r2SCAN run on V2Rh3Ir3 in Pm finished: total DOS at the Fermi energy calculated with SOC = 0.45 per eV per atom, E_coh with spin-orbit coupling = 6.02 eV atom⁻¹
r2SCAN+rVV10 run on La2AuN in Pnma finished: interband contribution to ε2 at 3 eV = 6.7, interband contribution to ε2 at 5 eV = 8.8
r2SCAN run on Hf2In5 in P4/mbm finished: volume-normalized absorption cross section of a small nanosphere in water (400–700 nm) = 13 μm²/μm³, volume-normalized absorption cross section of a small nanosphere in water (700–1350 nm) = 4.7 μm²/μm³
r2SCAN run on NaO2 in Pbca finished: principal component of the electric field gradient at the sodium site = 0.65 ×10²¹ V/m², asymmetry parameter of the electric field gradient at Na = 0.99, magnitude of the Na quadrupole coupling constant = 1.63 MHz, highest-frequency Na NQR line = 0.938 MHz, principal component of the electric field gradient at the oxygen site = 23.4 ×10²¹ V/m², asymmetry parameter of the electric field gradient at O = 1
r2SCAN shifted to the HSE06 gap run on O6PdTeTi in P-31c finished: index of refraction at 589 nm for light polarized perpendicular to the c-axis = 2.42, refractive index for 589 nm light polarised parallel to the c-axis = 2.35
r2SCAN+rVV10 run on C17H13F3N2O3S in P-1 finished: number of 2p electrons per nitrogen atom in filled states = 3.0, band center ε_2p − E_VBM of occupied N states = -4.60 eV, number of 3p electrons per sulfur atom in filled states = 1.4, band center ε_3p − E_VBM of occupied S states = -6.09 eV, number of 2p electrons per fluorine atom in filled states = 5.1, band center ε_2p − E_VBM of occupied F states = -6.01 eV
r2SCAN run on Ti4WIr in P-3m1 finished: ρλ figure of merit along the worst transport axis = 12.0 ×10⁻¹⁶ Ω m²
r2SCAN run on CoHf3Te2Ti3 in P-62m finished: CIELAB lightness L* = 77, a* value = 1, CIELAB b* = 6, chroma C* = 6
r2SCAN run on GeNSc3 in Pm-3m finished: average Sc Bader charge = 1.47 e, average Ge Bader charge = -2.33 e, average N Bader charge = -2.08 e
r2SCAN run on Mn4Ni5Si3 in Amm2 finished: net magnetic moment μ = 0.0 μB per atom
r2SCAN run on CaGa2Sb2O7 in R32 finished: shortest Ga–O distance = 1.80 Å, shortest Sb–O distance = 1.97 Å, shortest Ca–O distance = 2.43 Å
r2SCAN run on CdGa3Sr in I-4m2 finished: cell volume per atom = 22 Å^3/atom
r2SCAN run on MgCdS2 in Pna21 finished: average Mg Bader charge = 1.68 e, average Cd Bader charge = 0.95 e, average S Bader charge = -1.31 e
r2SCAN run on Cs4Ge2O7Pd in P-1 finished: cell volume per atom = 22 Å^3/atom
r2SCAN run on Co2HfZr in Fm-3m finished: total DOS at the Fermi energy calculated with SOC = 0.47 per eV per atom, E_coh with spin-orbit coupling = 5.58 eV atom⁻¹
r2SCAN run on Ba2LaO6V in Fm-3m finished: average atomic basin volume of barium from Bader analysis = 23.4 Å3, average atomic basin volume of lanthanum from Bader analysis = 17.1 Å3, average atomic basin volume of vanadium from Bader analysis = 6.1 Å3, average atomic basin volume of oxygen from Bader analysis = 13.7 Å3
r2SCAN run on AsNSr2Zn in P21/m finished: average electron effective mass = 0.82 m₀
r2SCAN run on Na6InCl8 in Fm-3m finished: average electron effective mass = 1.80 m₀
r2SCAN run on Hf2Mn3Ta in P63/mmc finished: total DOS at the Fermi energy calculated with SOC = 0.76 per eV per atom, E_coh with spin-orbit coupling = 5.01 eV atom⁻¹
r2SCAN run on Ag2Ga3Al in C2/m finished: plasma frequency = 5.46 eV, r.m.s. Fermi speed = 9.04 ×10⁵ m/s, product of resistivity and mean free path = 15.9 ×10⁻¹⁶ Ω m², lowest Drude plasma frequency = 4.44 eV, maximum plasma frequency = 7.00 eV, electrical resistivity times electron mean free path (ρ·λ) for transport along the best axis = 10.6 ×10⁻¹⁶ Ω m²
r2SCAN run on Ag3BaF12 in R-3c finished: calculated energy gap for the semiconducting spin direction = 2.33 eV
r2SCAN+U shifted to the HSE06 gap run on Cr3O8P2 in P21/c finished: direct-transition absorption onset at α = 1 × 10⁴ cm⁻¹ = 4.02 eV, calculated offset of the absorption onset above the band gap = 0.08 eV, direct-transition absorption onset at α = 10 × 10⁴ cm⁻¹ = 4.07 eV, 589 nm absorption coefficient due to k-conserving transitions = 0.00 per μm, theoretical maximum power conversion efficiency of a 0.5 μm thick solar cell from direct absorption = 0.0 %
r2SCAN run on HfRuTa2 in Immm finished: enthalpy of formation = -0.4 eV atom⁻¹
r2SCAN run on HfNbO4 in P21/c finished: plasma frequency = 0.43 eV, r.m.s. Fermi speed = 0.98 ×10⁵ m/s, product of resistivity and mean free path = 315 ×10⁻¹⁶ Ω m², lowest Drude plasma frequency = 0.09 eV, maximum plasma frequency = 0.62 eV, electrical resistivity times electron mean free path (ρ·λ) for transport along the best axis = 169 ×10⁻¹⁶ Ω m²